Simulation summary

## ScAgZn2(110) slab (Fm-3m), 9.0 Å thick
r²SCAN+SOC results
remark: doubtful: it includes the strain energy of another functional's geometry
γ_surf: 1.24 J m⁻²

## Zr2AuC(001) slab (Cmcm), 7.0 Å thick
PET-OMat-S (machine-learned potential) results
γ_surf: 1.56 J m⁻²

## KIrS2(11-20) slab (R-3m), 5.6 Å thick
mBEEF results
remark: doubtful: it includes the strain energy of another functional's geometry
γ_surf: 0.86 J m⁻²

## SrPbSe2 (R-3m), (11-20) surface, 4.4 Å film
DFT (LDA) results
remark: doubtful: it includes the strain energy of another functional's geometry
γ_surf: 0.52 J m⁻²